First-principles data

w-AlN, boron–vacancy defect pair (B_{Al}–v_{N}), charge 0, spin 1/2, about Cs symmetry, nucleus: Al with 4 N at 1.88 to 1.94 Å, 3.01 Å from the atom with the most spin by PBEsol on HSE06 geometries -> quadrupole coupling eQVzz/h of ²⁷Al 3.04 MHz, net spin on the atom (in its Voronoi cell) 0.011 electrons